| Crystal | Symmetry | System | Functional | Result |
|---|---|---|---|---|
| orthorhombic ordered Ba$_{0.5}$Sr$_{0.5}$Ge (010) surface | Pmc2$_{1}$ | 6.3 Å film | r2SCAN+D3(BJ)-ATM | conduction band minimum below the vacuum level 2.16 eV |
| tetragonal GaZn$_{4}$Ca$_{5}$ | P4/mmm | - | r²SCAN | DOS near E$_{F}$ (about ±0.2 eV) 0.593 states/eV per atom |
| tetragonal Zn$_{2}$ZrMg (110) surface | P4/mmm | 4.4 Å film | LDA | DOS near E$_{F}$ (about ±0.2 eV) 0.911 states/eV per atom |
| orthorhombic Pt$_{3}$Mg | Cmmm | - | HISS | bulk modulus B 212 GPa |
| monoclinic PtZnLa$_{2}$O$_{6}$ (010) surface | P2$_{1}$/c | 8.6 Å film | r2SCAN+D3(BJ) | ionization potential 5.37 eV |
| monoclinic ordered Cs$_{0.2}$K$_{0.8}$H (100) surface | C2/m | 11.7 Å film | HSE06 | calculated energy band gap 3.43 eV |
| tetragonal Pt$_{4}$Co$_{5}$ (110) surface | I4/mmm | 11.1 Å film | MACE-MPA-0 (machine-learned potential) | surface energy γ 1.83 J/m² |
| tetragonal In$_{2}$ZnPd$_{3}$ (101) surface | P4/mmm | 12.0 Å film | EV93 | work function 3.71 eV |